tetragonal LaSi₂NbO₈ (I-4m2, no. 119) by PET-OMat-S (machine-learned potential) → compression modulus 169 GPa
MgBe4SSe4 (I-4m2) by DFT (PBEsol) → compression modulus 74 GPa
cubic intermetallic MgTiAuZn (F-43m, no. 216) by PET-OMat-S (machine-learned potential) → compression modulus 97 GPa
trigonal scandium indium aluminum nitride (Sc₃In₂AlN₆) (P-3m1, no. 164) by PET-OMAD-S (machine-learned potential) → compression modulus 196 GPa